Simulation summary

Crystal, Space group, Case, Method, Remark, Result
amorphous HfO₂ with a surface F density of 6.7 nm⁻², -, "reaction aniline → NHPh* + H* (by N-H scission), 1.19 nm² periodic slab model", optB88-vdW//r²SCAN+rVV10, r2SCAN+rVV10 missed its lab check on barriers; includes a rearrangement of the surface; one patch of a glass that a learned potential made; the slab has a lower form, activation barrier (from the adsorbed state) 1.27 eV
gaseous CF3Cl⁻, -, "doublet, much stretched, anion of: chlorotrifluoromethane", ωB97X-D3(BJ), -, Hirshfeld charge on the C atom 0.08 e; Hirshfeld charge on each F atom -0.14 e; Hirshfeld charge on the Cl atom -0.67 e; Hirshfeld spin population on the C atom 0.53; Hirshfeld spin population on each F atom 0.06; Hirshfeld spin population on the Cl atom 0.27
[Cu(C₂O₄)(H₂O)₄] (solvent: water), -, "octahedral, doublet, ligand bound by 2 carboxyl O; ligand, in any protonation state: oxalate", B3LYP-D4/C-PCM with no outer waters, -, highest harmonic wavenumber 3845 cm-1
activated complex in the gas-phase protolytic reaction between Pt(CH₂CHCH₂)₂ and HCOOH that yields Pt(CH₂CHCH₂)(HCOO) and CH₃CHCH₂, -, reaction path with 2S+1 = 1, ωB97X-D3(BJ), -, Pt-C distance (breaking bond) 2.14 Å; Pt-C Mayer bond order (breaking bond) 0.87; H-O distance (breaking bond) 1.18 Å; H-O Mayer bond order (breaking bond) 0.50; Pt-O distance (forming bond) 2.14 Å; Pt-O Mayer bond order (forming bond) 0.35
Σ77 (8-23)[11-2] symmetric tilt grain boundary in fcc Rh, -, -, DFT (r2SCAN), not checked against measurements; a lower structure may exist; may depend on the cell's size, work of separation 4.06 J/m²
wurtzite GaN, P63mc, "B on Ga's site next to a vacancy of Ga, charge 0, spin 3/2, about C1 symmetry, nucleus: Ga with 4 N at 1.92 to 1.95 Å, 5.44 Å from the atom with the most spin", hybrid DFT (HSE06), -, quadrupole coupling eQVzz/h of ⁶⁹Ga 10.7 MHz; field-gradient asymmetry η 0.27; net spin on the atom (in its Voronoi cell) -0.006 electrons; net s spin on the atom (in its PAW sphere) -0.006 electrons; net p spin on the atom (in its PAW sphere) -0.011 electrons; net d spin on the atom (in its PAW sphere) 0.009 electrons
non-crystalline In–Ga–Zn oxide with [In]:[Ga]:[Zn] = 2:2:1, -, "Ga atom (with a share of the trapped electrons; neighbours O at 1.92, 1.95 and 2.05 Å; nearest metal In at 2.72 Å; 3.22 Å from the defect) at interstitial H (charge -1; as a hydroxyl; nearest metals Zn at 2.6 Å, In at 2.7 Å, In at 2.8 Å, In at 3.0 Å and Ga at 3.2 Å)", LAK ΔSCF on r²SCAN geometries, "not checked against measurements; a learned potential made the glass; metals trap two of the electrons, and in HSE06 such forms are almost never as stable as charge +1; includes a lasting rearrangement of the glass; without the cell's charged background, about 0.2 eV higher per unit of positive charge", core-level Ga 2p binding-energy shift (relative to its element's mean in the defect-free film) -0.59 eV
gas-phase reaction GaCl(OiPr)2 → GaCl(OiPr) + OiPr, -, -, a collision-limit estimate on ωB97M-V//PBE0-D3(BJ), not checked against measurements, log10 of an upper bound on the high-pressure rate constant in s⁻¹ (200 °C) -20.4; log10 of an upper bound on the high-pressure rate constant in s⁻¹ (300 °C) -13.3; log10 of an upper bound on the high-pressure rate constant in s⁻¹ (400 °C) -8.4
amorphous SiO₂ surface at a coverage of 4.1 Si-CH₃ groups per nm², -, "O atom (in a molecule with no bond to the surface; bonded to C and Si; one of 3 alike) of intact adsorbed SiPh(OMe)3, at a coverage of 0.69/nm²", PBEsol ΔSCF on r²SCAN+rVV10 geometries, "its lab check passed, but had no case like this; one small patch, and a learned potential made the glass", "core-level O 1s binding energy (from the vacuum level of the adsorbate-free surface, calibrated to one measured line) 537.08 eV; core-level O 1s binding-energy shift (relative to the substrate's own line) -0.22 eV"
wurtzite AlN with Lu on 8.33% of the cation sites, -, "(0001) film at +1% biaxial strain, one quasi-random Al44Lu4N48 cell, lowest unconstrained path found for polarization reversal in 48 formula units", r²SCAN+rVV10, -, volume per cation site (at the transition state) 22.18 Å³; c/a ratio (at the transition state) 1.581; calculated band gap (at the transition state) 3.91 eV
silicon, -, "complex formed by substitutional Zn and a Si vacancy, charge 0, atom: Zn with 6 Si at 2.75 Å, part of the defect", r²SCAN ΔSCF, "such values missed their lab check, which had only other elements; one k-point can split like atoms by about 0.3 eV", initial-state part of the Zn 2p shift (relative to Zn on Si's site at charge -2) 1.10 eV
"As–Au pair (neutral atoms, isolated)", -, "lowest electronic state found, relative to the separated-atom limit", scalar-relativistic r²SCAN, not checked against measurements, interaction energy (0.35 Å apart) 8958.3 eV; interaction energy (0.4 Å apart) 6155.5 eV; interaction energy (0.45 Å apart) 4347.5 eV; interaction energy (0.5 Å apart) 3105.1 eV; interaction energy (0.6 Å apart) 1629.4 eV; interaction energy (0.7 Å apart) 918.6 eV